DFT results

formula & system & method & remark & result \\
\hline
amorphous InGaZnO$_4$ cooled from the melt at 3 K/ps & Ga atom (bonded to 4 O; 3.41 Å from the defect) at an O vacancy holding one H (charge +1; as H on metal; the missing O was bonded to 2 Ga and 2 Zn; nearest metals Zn at 1.6 Å, Zn at 2.2 Å, Ga at 2.3 Å, Ga at 2.6 Å and Ga at 3.5 Å) & r2SCAN & not checked against measurements; a learned potential made the glass; without the cell's charged background, about 0.2 eV higher per unit of positive charge; with the core hole its sign may differ & initial-state Ga 1s binding-energy shift (relative to its element's mean in the defect-free film) 0.27 eV; initial-state Ga 1s binding-energy shift (relative to the same atom without the defect) 0.00 eV \\
Si(111):Br (1 Br per top Si) & etch step (*Si)3SiBr + H2O(g) → (*Si)2SiBr(OH) + *SiH (H2O breaking the Si-Si back bond), A$_{cell}$ = 1.15 nm² & transition-state theory on r2SCAN+rVV10 & this method missed its lab check on barriers; a higher saddle may lie on the way & log10 of the rate of crossing the barrier in s⁻¹ (from the gas at 1 Torr, per free site, 25 °C) -41.1; log10 of the rate of crossing the barrier in s⁻¹ (from the gas at 1 Torr, per free site, 250 °C) -22.7; log10 of the rate of crossing the barrier in s⁻¹ (from the gas at 1 Torr, per free site, 600 °C) -12.8 \\
Al-terminated θ-CuAl2(110) with a flat, clean surface & cut with its top layer 0.77 Å above the next (Cu) layer, primitive surface cell & r2SCAN & not checked against measurements & fraction of electrons reflected into another band 0.17 \\
displacement of 2 H$_2$O from [Co(H$_2$O)$_6$]²⁺(aq) by C$_2$H$_4$NO$_2$⁻(aq) to form [Co(C$_2$H$_4$NO$_2$)(H$_2$O)$_4$]⁺(aq) & ligand, in any protonation state: acetohydroxamate & ωB97M-V/C-PCM//B3LYP-D4 with no outer waters & the same calculation in ωB97M-V/SMD missed its lab check & log10 of the binding constant at 25 °C 21.6 \\